Within transition-state theory with Eckart tunneling on PW6B95-D3(BJ)//ωB97X-D3(BJ), the protonolysis reaction SnCl2(g) + CH3SH(g) → Sn(CH3S)Cl(g) + HCl(g) (remark: the same calculation in ωB97M-V missed its lab check on rates) is found to have a log10 of the rate constant in cm³ molecule⁻¹ s⁻¹ (100 °C, high-pressure limit) of -16.2, a log10 of the rate constant in cm³ molecule⁻¹ s⁻¹ (200 °C, high-pressure limit) of -15.8, a log10 of the rate constant in cm³ molecule⁻¹ s⁻¹ (300 °C, high-pressure limit) of -15.5 and a log10 of the rate constant in cm³ molecule⁻¹ s⁻¹ (400 °C, high-pressure limit) of -15.3.